First-principles data

formula & symmetry & case & theory & remark & result \\
\hline
SnGe$_7$Te$_8$ & Pm, #6 & neutral tellurium vacancy (V$_{\mathrm{Te}}$) (site 3 of 6), simulation box of 32 atoms & r2SCAN & - & average nearest-neighbor outward relaxation at the defect site -0.739 Å; largest displacement of a host atom 3.460 Å \\
Ba$_2$In$_5$Al$_3$ & P$\bar{4}$m2, #115 & neutral aluminum vacancy (V$_{\mathrm{Al}}$) (5-fold site), simulation box of 30 atoms & r2SCAN & - & average nearest-neighbor outward relaxation at the defect site -0.216 Å; largest displacement of a host atom 0.437 Å \\
Ba$_3$Hf$_2$MoO$_9$ & P$\bar{3}$m1, #164 & neutral barium vacancy (V$_{\mathrm{Ba}}$) (site 2 of 2), simulation box of 30 atoms & r2SCAN & - & average nearest-neighbor outward relaxation at the defect site 0.029 Å; largest displacement of a host atom 0.116 Å \\
Mo$_2$VSe$_2$Te$_4$ & P3m1, #156 & neutral selenium vacancy (Vac$_{\mathrm{Se}}$) (site 2 of 2), simulation box of 36 atoms & r²SCAN+rVV10 & - & average nearest-neighbor outward relaxation at the defect site 0.330 Å; largest displacement of a host atom 1.843 Å \\
SnGeSb$_4$Te$_8$ & Pm, #6 & neutral antimony vacancy (V$_{\mathrm{Sb}}$) (site 2 of 4), simulation box of 28 atoms & r²SCAN+rVV10 & - & average nearest-neighbor outward relaxation at the defect site -0.053 Å; largest displacement of a host atom 0.424 Å \\
ScAl$_4$N$_5$ & Cm, #8 & neutral aluminum vacancy (V$_{\mathrm{Al}}$) (site 1 of 4), simulation box of 50 atoms & r2SCAN & - & average nearest-neighbor outward relaxation at the defect site 0.249 Å; largest displacement of a host atom 0.301 Å \\
Pt$_3$Pd$_5$ & R$\bar{3}$m, #166 & neutral antisite platinum on the palladium sublattice (Pt$_{\mathrm{Pd}}$) (site 1 of 3), simulation box of 32 atoms & r2SCAN & - & average nearest-neighbor outward relaxation at the defect site 0.000 Å; largest displacement of a host atom 0.004 Å \\
TaRuCoGa & F$\bar{4}$3m, #216 & neutral antisite ruthenium on the cobalt sublattice (Ru$_{\mathrm{Co}}$), simulation box of 32 atoms & PBEsol & - & average nearest-neighbor outward relaxation at the defect site 0.031 Å; largest displacement of a host atom 0.037 Å \\
Na$_2$PdH$_4$ & I4/mmm, #139 & neutral sodium vacancy (V$_{\mathrm{Na}}$), simulation box of 28 atoms & r2SCAN & - & average nearest-neighbor outward relaxation at the defect site 0.123 Å; largest displacement of a host atom 0.160 Å \\
Fe$_5$Co & P4/mmm, #123 & neutral antisite iron on the cobalt sublattice (Fe$_{\mathrm{Co}}$), simulation box of 24 atoms & PBEsol & - & average nearest-neighbor outward relaxation at the defect site 0.001 Å; largest displacement of a host atom 0.005 Å \\
LaGaAl$_3$ & I4mm, #107 & neutral antisite lanthanum on the aluminum sublattice (La$_{\mathrm{Al}}$) (4-fold site), simulation box of 45 atoms & r2SCAN & - & average nearest-neighbor outward relaxation at the defect site 0.204 Å; largest displacement of a host atom 0.270 Å \\
Nb$_4$Ru$_5$Ir & P$\bar{1}$, #2 & neutral niobium vacancy (V$_{\mathrm{Nb}}$) (9-fold site), simulation box of 30 atoms & r2SCAN & - & average nearest-neighbor outward relaxation at the defect site -0.038 Å; largest displacement of a host atom 0.191 Å \\
Hf$_3$Ru$_4$Fe & P4/mmm, #123 & neutral antisite hafnium on the iron sublattice (Hf$_{\mathrm{Fe}}$), simulation box of 32 atoms & PBEsol & doubtful: the result may have an error that comes from the set-up or the analysis & average nearest-neighbor outward relaxation at the defect site 0.044 Å \\
HfTi$_2$Ni$_2$Si$_3$ & Pm, #6 & neutral antisite hafnium on the nickel sublattice (Hf$_{\mathrm{Ni}}$) (3-fold site), simulation box of 32 atoms & r2SCAN & - & average nearest-neighbor outward relaxation at the defect site -0.007 Å; largest displacement of a host atom 0.354 Å \\
CsK$_2$Br$_3$ & Immm, #71 & neutral antisite cesium on the potassium sublattice (Cs$_{\mathrm{K}}$), simulation box of 30 atoms & HSE06 & - & average nearest-neighbor outward relaxation at the defect site 0.166 Å; largest displacement of a host atom 0.185 Å \\
TaMo$_2$CrN$_2$ & P4mm, #99 & neutral nitrogen vacancy (V$_{\mathrm{N}}$) (next to 4 Cr, 1 Mo and 1 Ta), simulation box of 24 atoms & r2SCAN & doubtful & average nearest-neighbor outward relaxation at the defect site -0.001 Å; largest displacement of a host atom 0.144 Å \\
Pb$_8$S$_5$Se$_3$ & P$\bar{1}$, #2 & neutral antisite lead on the selenium sublattice (Pb$_{\mathrm{Se}}$) (site 2 of 2), simulation box of 32 atoms & r2SCAN & - & average nearest-neighbor outward relaxation at the defect site 0.045 Å; largest displacement of a host atom 0.078 Å \\
Fe$_3$Co$_4$Ga & P4/mmm, #123 & neutral iron vacancy (V$_{\mathrm{Fe}}$) (site 3 of 3), simulation box of 32 atoms & r2SCAN & - & average nearest-neighbor outward relaxation at the defect site -0.004 Å; largest displacement of a host atom 0.031 Å \\
SrIrRh2Ga4 & R-3m & neutral Ir vacancy, 32-atom cell & r2SCAN & - & average nearest-neighbor outward relaxation at the defect site -0.112 Å; largest displacement of a host atom 0.284 Å \\
Cd5ZnS2Te4 & P3m1 & neutral Te vacancy (site 3 of 4), 48-atom cell & r2SCAN & - & average nearest-neighbor outward relaxation at the defect site -0.378 Å; largest displacement of a host atom 0.649 Å \\
Sc$_8$P$_3$Te$_3$S & R$\bar{3}$m, #166 & neutral scandium vacancy (V$_{\mathrm{Sc}}$) (5-fold site), simulation box of 30 atoms & r2SCAN & - & average nearest-neighbor outward relaxation at the defect site 0.020 Å; largest displacement of a host atom 0.122 Å \\
Ga$_9$NAs$_8$ & P31m, #157 & neutral gallium vacancy (V$_{\mathrm{Ga}}$) (site 4 of 4), simulation box of 36 atoms & r2SCAN & - & average nearest-neighbor outward relaxation at the defect site -0.252 Å; largest displacement of a host atom 0.314 Å \\
NiCu$_2$Al & Cm, #8 & neutral copper vacancy (V$_{\mathrm{Cu}}$) (next to 3 Al and 9 Cu), simulation box of 36 atoms & r2SCAN & - & average nearest-neighbor outward relaxation at the defect site -0.015 Å; largest displacement of a host atom 0.033 Å \\
Ti$_3$Bi & C2, #5 & neutral titanium vacancy (V$_{\mathrm{Ti}}$) (8-fold site), simulation box of 32 atoms & r2SCAN & - & average nearest-neighbor outward relaxation at the defect site -0.065 Å; largest displacement of a host atom 0.333 Å \\
Mo$_3$S$_3$I & R$\bar{3}$, #148 & neutral molybdenum vacancy (V$_{\mathrm{Mo}}$), simulation box of 28 atoms & r2SCAN & - & average nearest-neighbor outward relaxation at the defect site -0.036 Å; largest displacement of a host atom 0.256 Å \\
InGa$_3$Sb$_4$ & Pm, #6 & neutral antimony vacancy (V$_{\mathrm{Sb}}$) (site 1 of 4), simulation box of 32 atoms & r2SCAN & - & average nearest-neighbor outward relaxation at the defect site -0.249 Å; largest displacement of a host atom 0.677 Å \\
Pt$_4$Pd$_3$Ni & C2/m, #12 & neutral antisite palladium on the platinum sublattice (Pd$_{\mathrm{Pt}}$) (next to 1 Ni, 7 Pd and 4 Pt), simulation box of 32 atoms & r2SCAN & - & average nearest-neighbor outward relaxation at the defect site 0.003 Å; largest displacement of a host atom 0.057 Å \\
In$_5$Se$_8$ & I$\bar{4}$m2, #119 & neutral antisite indium on the selenium sublattice (In$_{\mathrm{Se}}$) (3-fold site), simulation box of 26 atoms & r2SCAN & - & average nearest-neighbor outward relaxation at the defect site 0.251 Å; largest displacement of a host atom 0.596 Å \\
FrRbSb3 & Fmmm & neutral Rb-on-Fr antisite, 30-atom cell & HSE06 & doubtful: the result may have an error that comes from the set-up or the analysis & average nearest-neighbor outward relaxation at the defect site -0.023 Å \\
Fr$_2$AsP$_2$ & Fmmm, #69 & neutral antisite phosphorus on the arsenic sublattice (P$_{\mathrm{As}}$), simulation box of 30 atoms & r2SCAN & - & average nearest-neighbor outward relaxation at the defect site -0.067 Å; largest displacement of a host atom 0.079 Å \\
Ba3Mg4Zn4 & I-42m & neutral Mg-on-Zn antisite, 33-atom cell & r2SCAN & - & average nearest-neighbor outward relaxation at the defect site 0.203 Å; largest displacement of a host atom 0.482 Å \\
Sr$_2$AuCu$_3$Sn$_4$ & P$\bar{4}$m2, #115 & neutral tin vacancy (V$_{\mathrm{Sn}}$) (site 1 of 3), simulation box of 30 atoms & r2SCAN & - & average nearest-neighbor outward relaxation at the defect site 0.053 Å; largest displacement of a host atom 0.116 Å \\